## AlN, vacancy-mediated arsenic diffusion on the nitrogen sublattice, path: the lowest for long-range travel within one plane, charge +1
r²SCAN results
remark: a rival form or path lies close; not checked against measurements
migration volume (positive if pressure raises the barrier): 4.9 Å³
slope of the migration barrier with tensile biaxial strain in the (001) plane: -17 meV/%
slope of the migration barrier with tensile strain under uniaxial stress along [100] (minimum over orientations): -48 meV/%
slope of the migration barrier with tensile strain under uniaxial stress along [100] (maximum over orientations): 59 meV/%